DFT results

## tetragonal Ca$_{3}$Mn$_{2}$O$_{6}$ (001) surface (I4/mmm), outermost layer Mn, subsurface 2 O, from the bulk band edges
r2SCAN+U results
electron affinity: 2.78 eV

## Sr2NiUO6 (P21/c), (10-1) surface, ending in half a plane of O over half a plane of O and O, from the bulk band edges
hybrid DFT (HSE06) results
electron affinity: 3.16 eV

## tetragonal Cu$_{4}$HfTe$_{4}$ (112) surface (I$\bar{4}$2m), outermost layer Cu, subsurface 2 Cu, Cu and 3 Te, from the bulk band edges
r2SCAN+rVV10 results
electron affinity: 3.64 eV

## monoclinic Sr$_{3}$ScSb$_{3}$ (100) surface (P2$_{1}$/c), outermost layer SrSb, subsurface Sr, from the bulk band edges
r2SCAN+rVV10 results
electron affinity: 2.90 eV

## orthorhombic vanadium pentoxide (001) surface (Pnma), outermost layer V, subsurface 2 O (out of VO$_{2}$), O, V (out of VO$_{2}$) and 2 O, from the bulk band edges
r2SCAN+rVV10 results
electron affinity: 5.50 eV
observed: V2O5 (Pmmn): electron affinity 6.46 eV

## tetragonal NiSb$_{2}$O$_{4}$ (210) surface (P4$_{2}$/mbc), outermost layer 2 O (out of Ni$_{2}$Sb$_{2}$O$_{4}$), subsurface Sb (out of SbO$_{2}$), Sb (out of SbO$_{2}$), O, O (out of SbO$_{2}$), Ni$_{2}$SbO$_{2}$ (out of Ni$_{2}$Sb$_{2}$O$_{4}$) and SbO$_{2}$, from the bulk band edges
r2SCAN+U results
electron affinity: 4.17 eV

## Sr2NbMoO6 (C2/m), (100) surface, ending in 2 O over NbMo, from the bulk band edges
r2SCAN+U results
electron affinity: 2.52 eV

## tetragonal ordered SrZr$_{0.5}$Ti$_{0.5}$O$_{3}$ (001) surface (I4/m), outermost layer Sr$_{2}$O$_{2}$, subsurface ZrTiO$_{4}$, from the bulk band edges
DFT (r2SCAN) results
electron affinity: 0.92 eV

## rhombohedral magnesium sulfide (01$\bar{1}$2) surface (R3m), outermost layer half a layer of Mg, subsurface S, Mg and S, from the bulk band edges
DFT (r2SCAN) results
electron affinity: 2.70 eV

## Zn2Mo3O8 (P63mc), (11-20) surface, ending in O over half a plane of O and Mo, from the bulk band edges
r2SCAN+U results
electron affinity: 3.60 eV
observed: Zn2Mo3O8 (P63mc): electron affinity 4.4 eV (polycrystalline film, from UPS valence band edge and optical gap)

## SrTaF7 (P21/m), (10-1) surface, ending in F over 2 F, F, Ta, Sr and 2 F, from the bulk band edges
hybrid DFT (HSE06) results
electron affinity: 3.17 eV

## orthorhombic Sr$_{2}$Bi$_{2}$O$_{5}$ (100) surface (Pnma), outermost layer O, subsurface Bi, from the bulk band edges
DFT (r2SCAN) results
electron affinity: 2.53 eV